the aqueous oxidation of the Si-H bond of Si(GeH3)3-H (a cluster model of SiGe) by peracetic acid with HF (3 further explicit waters, etchant at 1 mol/L, its parts already together, one-step oxidation) was studied in ωB97M-V/SMD//B3LYP-D4 (remark: this method missed its lab check), where its overall free-energy barrier ΔG‡ (25 °C, largest climb from the reactants or any earlier minimum) equals 139.5 kJ mol⁻¹ and its log10(k_Eyring/s⁻¹) per bond at 25 °C with 1 mol/L pre-associated etchant equals -11.7.